clean (0001)-oriented α-Al2O3 surface, surface Al atom (bonded to 3 O and H; 0.3 Å above the adsorbate-free surface's top heavy atom; one of 2 alike) beside reacted SiH4 (split into SiH3 (on Al and O) and H (on Al)), coverage = 0.73/nm2 / r2SCAN ΔSCF on r2SCAN+rVV10 geometries (remark: its lab check passed, but had no case like this; other products may be lower) / Al 2p3/2 BE shift from the substrate signal -0.03 eV / initial-state contribution to the Al 2p3/2 core-level shift relative to the substrate peak -0.26 eV / final-state term of ΔE_B(Al 2p3/2) relative to the substrate peak 0.23 eV
clean AlN(10-10) surface, surface Al atom (bonded to 3 N, and to O of the adsorbate; level with the adsorbate-free surface's top heavy atom; one of 2 alike) beside reacted HCOOH (split into CHO2 (on Al) and H (on N)), coverage = 1.08/nm2 / r2SCAN ΔSCF on r2SCAN+rVV10 geometries (remark: its lab check passed, but had no case like this; other products may be lower) / Al 2p3/2 BE shift from the substrate signal 0.42 eV / initial-state contribution to the Al 2p3/2 core-level shift relative to the substrate peak 0.13 eV / final-state term of ΔE_B(Al 2p3/2) relative to the substrate peak 0.29 eV